crystal	symmetry	system	theory	remark	result
aluminum tetraoxycarbide	No. 36	(110) slab, outermost layer Al, subsurface Al and CO$_{2}$	r2SCAN	-	outer atoms move out from slab middle (Al) -0.38 Å
AgVO$_{3}$·H$_{2}$O	No. 62	O-site Cl (Cl$_{\mathrm{O}}$), Wyckoff position 4c at (0.2, 0.25, 0.23)	HSE06	-	transition level above valence band (+1/0) 1.76 eV; transition level below conduction band (+1/0) 1.57 eV; transition level above valence band (0/-1) 3.08 eV; transition level below conduction band (0/-1) 0.26 eV
Ba$_{4}$Al$_{3}$Ge$_{5}$	No. 187	(0001) slab, outermost layer Ba, subsurface AlGe and Ba and, on the other side, outermost layer AlGe, subsurface Ba	r2SCAN	-	mean surface energy 0.83 J/m²; mean tensile surface stress averaged over directions 0.7 N/m
scandium oxyiodide	No. 12	(100) slab, outermost layer I, subsurface I and 2 Sc, from the bulk band edges	HSE06	-	electron affinity 3.25 eV
Mg$_{2}$Co$_{2}$AgZn$_{5}$	No. 127	neutral Ag vacancy (V$_{\mathrm{Ag}}$), μ_Ag at the Ag-rich limit	r2SCAN	-	unrelaxed formation energy 1.09 eV; change of net moment 0.0 μB
C$_{30}$H$_{28}$Co$_{2}$N$_{6}$O$_{10}$	No. 2	(10$\bar{1}$) slab, outermost layer H (out of CH$_{2}$), subsurface 3 H (out of C$_{2}$H$_{3}$O), C$_{2}$H$_{2}$ (out of C$_{3}$H$_{3}$), C, 2 N (out of CoHN$_{2}$), 2 C (out of C$_{2}$O), CO (out of CNO), 2 H, C (out of CH), H, H, O, H, CH, half a layer of H, CN (out of CNO), C$_{2}$O, CoHN$_{2}$, C, C$_{3}$H$_{2}$ (out of C$_{3}$H$_{3}$) and C$_{2}$H$_{3}$O, from the bulk band edges	r²SCAN+rVV10	-	electron affinity 2.47 eV
wurtzite aluminum antimonide	-	Al-site Mn (Mn$_{\mathrm{Al}}$)	r²SCAN+rVV10 with HSE06 band edges	further charges may be stable	unpaired electrons (charge 0) 4; unpaired electrons (charge -1) 5
Heusler LuPd$_{2}$In	-	(111) slab, outermost layer In, subsurface Pd	r2SCAN	-	work function 4.27 eV